First-principles data

Lu2SSe2 (C2/m) (C2/m order) was studied in PBEsol+D3(BJ), where its theoretical electronic band gap equals 1.31 eV.

GeSn$_2$Zn$_3$O$_6$ (P4mm, No. 99) (pressurized to 1 GPa) was studied in DD-r2SCANH, where its theoretical minimum vertical band gap equals 3.078 eV.

WSSe (R3m, No. 160) was studied in rVV10, where its lattice parameter a equals 3.284 Å, its c-axis lattice parameter equals 38.43 Å, its density equals 8.184 g/cm³ and its average distance from each atom to its closest neighbor equals 2.487 Å.

Within r²SCAN, fergusonite gadolinium orthoniobate is found to have a maximum local spin moment of 6.934 μB.

V$_7$Cr (I4/mmm, No. 139) was studied in PBEsol+SOC, where its density of states within about 0.2 eV of the Fermi energy equals 1.609 states/eV per atom.

InAl$_2$Sb$_3$ (Imm2, No. 44) (+2.25% [010]/[100] shear strain) was studied in LDA, where its lowest ω$_{opt}$(Γ) (< 0 if imaginary) equals 49.96 cm^-1.

Within PBEsol+DMFT, VMnGaC (P-3m1) is found to have a largest screened d-shell local moment in the paramagnetic phase of 1.606 μB and a max. d-shell μ$_{inst}$ of 2.404 μB.

Within HSE06, Sr$_2$SnH$_8$ (C2/m, No. 12) (+2% (001) biaxial strain, out-of-plane dimension fixed) is found to have a theoretical minimum vertical band gap of 3.458 eV, an elastic strain energy of 2.122 meV/atom and a mean in-plane stress σ$_∥$ (positive = tensile) of 1.287 GPa.

CaZrN$_2$ (I4$_1$/amd, No. 141) was studied in PET-MAD-S 1.6 (machine-learned potential), where its elastic modulus C$_{11}$ equals 340.1 GPa, its elastic modulus C$_{12}$ equals 80.68 GPa, its elastic modulus C$_{13}$ equals 73.27 GPa, its elastic modulus C$_{33}$ equals 309.8 GPa and its elastic modulus C$_{44}$ equals -127.3 GPa.

Hf$_3$VC$_3$N (R3m, No. 160) was studied in SG4, where its volume equals 11.1 A^3/atom.

Within WC, SrCd$_2$N$_2$ (P-3m1, No. 164) is found to have an elastic modulus C$_{44}$ of 62.41 GPa, an isotropic Poisson ratio (VRH) of 0.271, a longitudinal acoustic velocity (polycrystalline average) of 5.006 km/s, a transverse elastic wave velocity in the polycrystal of 2.805 km/s and a Debye characteristic temperature from elastic data of 367.7 K.

Zn$_3$SnPb$_2$As$_3$Sb$_3$ (Cm, No. 8) was studied in SG4, where its ΔH$_f$ equals 0.08 eV/atom.

Ga$_5$NAs$_3$P (R3m, No. 160) was studied in BEEF-vdW, where its ΔH$_f$ equals -0.20 eV/atom.

Within SevenNet-0 (machine-learned potential), PbLaN (P4/nmm, No. 129) (remark: without LO-TO splitting) is found to have a top zone-centre optical mode of 454 cm^-1.

Within rVV10, C$_{20}$H$_{18}$ (C2, No. 5) (biaxially strained by +3.6% in the (001) plane) (remark: doubtful) is found to have a CBM effective mass of 3.97 mₑ.

ScO2 (C2/m) (-2.4% biaxial strain in the (001) plane) was studied in PBEsol (remark: doubtful), where its directionally averaged hole effective mass (harmonic mean) equals 2.227 mₑ.